Calculated properties

We ran r²SCAN+rVV10 on the etch step (*O)3Si(OH) + HF(g) + NH3(g) → (*O)3SiF + H2O(g) + NH3(g) (HF replacing OH, with NH3 as the proton's relay) on amorphous SiO2 (4.1 OH/nm²) (at one SiO₄ unit with initial-state Si–O distances of 1.59, 1.61, 1.64 and 1.65 Å, lateral cell area 1.45 nm²) (remark: one patch of a glass that a learned potential made; one site of one small amorphous model; the surface is metastable, as it has a lower form) and found that its Si-F distance of the newly formed bond in the product is 1.58 Å.

When the etch step (*Si)SiF3 → *SiF + SiF2(g) (SiF2 leaving) on Si(111) with one H bonded to every outermost Si atom (1.15 nm² surface cell) is calculated with r²SCAN+rVV10, the Si-F distance of the newly formed bond in the product is 1.62 Å.

When the etch step (*NH)2(*O)Si(OH) + HF(g) + H2O(g) → (*NH)(*O)SiF(OH) + *NH2 + H2O(g) (HF breaking the Si-N back bond, with H2O as the proton's relay) on amorphous Si2N2O with 1.7 NH2, 3.4 OH and 3.4 NH per nm² (at the Si that starts bonded to O at 1.62, O at 1.66, N at 1.70 and N at 1.73 Å, whose 1.73 Å bond breaks, 1.18 nm² cell) is calculated with r²SCAN+rVV10 (remark: its edge-sharing tetrahedra may be unusually reactive; one patch of a glass that a learned potential made; one site of one small amorphous model; the surface is metastable, as it has a lower form), the product Si-F bond length (new bond) is 1.59 Å and the product N-H bond length (new bond) is 1.01 Å.

We ran r²SCAN+rVV10 on the etch step (*Ge)(*GeH)(*Si)SiF + HF(g) → (*Ge)(*GeH)SiF2 + *SiH (HF breaking the Si-Si back bond) on (100) surface of Si0.5Ge0.5 in the 2×1 reconstruction with one H at each end of every dimer (scission of the 2.36 Å bond at the Si center initially coordinated by one F (1.61 Å), one Si (2.36 Å) and two Ge (2.40, 2.46 Å), 1.22 nm² cell) (remark: one random arrangement of the alloy) and found that its product Si-F bond length (new bond) is 1.60 Å and its product Si-H bond length (new bond) is 1.49 Å.